Calculated properties

r2SCAN meta-GGA predicts that an O atom (bonded to 4 In; 3.52 Å from the defect) at an O vacancy holding one H (charge +1; as H on metal; the missing O was bonded to 3 In; nearest metals In at 2.1 Å, In at 2.3 Å, In at 2.4 Å, Zn at 3.1 Å and In at 3.8 Å) in amorphous indium zinc oxide with an atomic In:Zn ratio of 5:1 (remark: such values missed their lab check; a learned potential made the glass) has a ¹⁷O quadrupole coupling C_Q (eQV_zz/h) of 3.03 MHz and an EFG asymmetry parameter η of 0.82.